First-principles data

## the reaction Al(Me-amd)(CH3)* → Al(CH3)* + Me-amd* on Ru(10-15), Me-amd: N,N'-dimethylacetamidinate
harmonic transition-state theory on r²SCAN+rVV10//rev-vdW-DF2 results
remark: the same calculation in rev-vdW-DF2 missed its lab check on barriers; no saddle, as the path falls straight to the products
200 °C forward rate constant, log10(k/s⁻¹): 11.8
300 °C forward rate constant, log10(k/s⁻¹): 12.0
400 °C forward rate constant, log10(k/s⁻¹): 12.1
base-10 logarithm of the per-site reverse rate constant in s⁻¹ at 300 °C and unit coverages: 7.1

## *MoO2(CH3)Br + *H → *MoO2Br + *CH4 on Mo(111)
harmonic transition-state theory on rev-vdW-DF2 results
remark: this method missed its lab check on barriers
lg(kf/s⁻¹) at 200 °C, site-normalised, unit coverages: 3.9
lg(kf/s⁻¹) at 300 °C, site-normalised, unit coverages: 5.7
lg(kf/s⁻¹) at 400 °C, site-normalised, unit coverages: 6.9
base-10 logarithm of the per-site reverse rate constant in s⁻¹ at 300 °C and unit coverages: 4.8

## *RhCl3 + *Al → *RhCl2 + *AlCl on Rh(111)
harmonic transition-state theory on optB88-vdW//rev-vdW-DF2 results
remark: the same calculation in rev-vdW-DF2 missed its lab check on barriers; no saddle, as the path falls straight to the products
lg(kf/s⁻¹) at 200 °C, site-normalised, unit coverages: 12.3
lg(kf/s⁻¹) at 300 °C, site-normalised, unit coverages: 12.2
lg(kf/s⁻¹) at 400 °C, site-normalised, unit coverages: 12.2